Task: estimate the optPBE-vdW result for monoclinic ordered Ge0.25Si0.75 [P2/m].
Answer: highest phonon frequency at q = 0 for the cell used in the calculation 484.5 cm^-1